Simulation summary

PbNi6Ti in P4/mmm, #123 | PET-OMat-S (machine-learned potential) | lowest ω_opt(Γ) (< 0 if imaginary): 91.94 cm-1
CdBa3O4 in Amm2, #38 | GGA-PBEsol | lowest ω_opt(Γ) (< 0 if imaginary): -162.5 cm-1 | onset energy of strong light absorption (abs. coeff. 10/μm): 2.386 eV | reflectance at 589 nm: 18.10 % | refractive index at a wavelength of 589 nm: 2.428 | optical constant k at λ = 589 nm: 0.329 | refractive index at a wavelength of 193 nm: 2.143
Co6Ge5Al in Cmmm | GGA-PBEsol | lowest ω_opt(Γ) (< 0 if imaginary): 108.7 cm-1
ordered Si0.5Ge0.5O2 in Cmmm, #65 | GGA-PBEsol | lowest ω_opt(Γ) (< 0 if imaginary): 181.6 cm-1
C14H10Cl4FeO2S7 in P-1, at 4 GPa | rVV10 (remark: doubtful: the cell isn't fully relaxed) | lowest ω_opt(Γ) (< 0 if imaginary): 33.20 cm-1
CoFeO4 in Imm2, #44 | MACE-MPA-0 (machine-learned potential) | lowest ω_opt(Γ) (< 0 if imaginary): 122.3 cm-1
Be3PbS3Se in Pmm2, #25 | PET-OMat-S (machine-learned potential) | lowest ω_opt(Γ) (< 0 if imaginary): 40.62 cm-1
Zn5CoFe4 in P4/mmm, #123 | SevenNet-l3i5 (machine-learned potential) | lowest ω_opt(Γ) (< 0 if imaginary): 48.95 cm-1
C5H3ClN2O2 in P1, at 4 GPa | r2SCAN+D3(BJ) | lowest ω_opt(Γ) (< 0 if imaginary): 80.49 cm-1
GaTi3Mn2S8 in R-3m, #166 | MACE-MPA-0 (machine-learned potential) (remark: not the ground state) | lowest ω_opt(Γ) (< 0 if imaginary): 51.68 cm-1
Mo5Al2C3 in R-3m | SevenNet-l3i5 (machine-learned potential) | lowest ω_opt(Γ) (< 0 if imaginary): 45.43 cm-1
YAuZn2Ge in I4mm | r2SCAN meta-GGA | lowest ω_opt(Γ) (< 0 if imaginary): 68.84 cm-1
AlGaZnS4 in I-4, #82, at 1 GPa | GGA-PBEsol | lowest ω_opt(Γ) (< 0 if imaginary): 104.9 cm-1 | mean clamped-ion dielectric constant: 5.852 | mean long-wavelength refractive index: 2.419 | birefringence (n_e − n_o): 0.022
Mo6WTa5 in Immm, #71 | EAM (force field) | lowest ω_opt(Γ) (< 0 if imaginary): 88.94 cm-1
ZnSiN2 in P-6m2 | rev-vdW-DF2 | lowest ω_opt(Γ) (< 0 if imaginary): -225.5 cm-1
Ru2BaGeP in I4mm, #107 | HSE06 hybrid DFT | lowest ω_opt(Γ) (< 0 if imaginary): 93.62 cm-1
PbRhIrSc3 in I4/mmm, #139 | PET-MAD-S 1.6 (machine-learned potential) | lowest ω_opt(Γ) (< 0 if imaginary): 48.25 cm-1
PbZn2Se4 in I-42m, #121 | r2SCAN meta-GGA | lowest ω_opt(Γ) (< 0 if imaginary): 63.41 cm-1
TaMo2Si3C6 in P3m1 | MACE-MPA-0 (machine-learned potential) | lowest ω_opt(Γ) (< 0 if imaginary): -98.22 cm-1
Co2Ag2Cu3 in R3m | PET-OMat-S (machine-learned potential) | lowest ω_opt(Γ) (< 0 if imaginary): 38.73 cm-1
ZnSiO3 in Amm2, #38 | GGA-PBEsol | lowest ω_opt(Γ) (< 0 if imaginary): 74.81 cm-1 | mean clamped-ion dielectric constant: 2.903 | mean long-wavelength refractive index: 1.704; vs measured: ZnSiO3 (amorphous): refractive index = 1.65 (at 589 nm)
Co2SnSeS2 in C2/m, #12 | PET-OMat-S (machine-learned potential) | lowest ω_opt(Γ) (< 0 if imaginary): -47.08 cm-1
Sn3Si4C3 in R3m, #160 | PET-OMat-S (machine-learned potential) | lowest ω_opt(Γ) (< 0 if imaginary): 52.48 cm-1
V2Ti3 in R-3m, #166 | MACE-MPA-0 (machine-learned potential) | lowest ω_opt(Γ) (< 0 if imaginary): 92.56 cm-1
PtCaSi3 in Cmmm, #65 | GGA-PBEsol | lowest ω_opt(Γ) (< 0 if imaginary): -92.91 cm-1
ordered Mo0.5W0.5O3 in P4mm, #99, -2% biaxial strain in the (001) plane | GGA-PBEsol | lowest ω_opt(Γ) (< 0 if imaginary): -457.2 cm-1
Te2AsPCl2 in Cm, #8 | rVV10 | lowest ω_opt(Γ) (< 0 if imaginary): 28.38 cm-1
InGa6Sb7 in R3m | PET-OMat-S (machine-learned potential) | lowest ω_opt(Γ) (< 0 if imaginary): 24.19 cm-1
HgZnSSe in P3m1, #156, -1.5% biaxial strain in the (10-10) plane | r2SCAN meta-GGA | lowest ω_opt(Γ) (< 0 if imaginary): 32.05 cm-1
Au2AgAsS4 in Pmn21, #31 | MACE-MPA-0 (machine-learned potential) | lowest ω_opt(Γ) (< 0 if imaginary): 22.03 cm-1
CdPb3Se2Te2 in R-3m, #166 | GFN1-xTB (tight binding) | lowest ω_opt(Γ) (< 0 if imaginary): 43.28 cm-1
BiGaKH in P3m1, #156 | GGA-PBEsol | lowest ω_opt(Γ) (< 0 if imaginary): 91.20 cm-1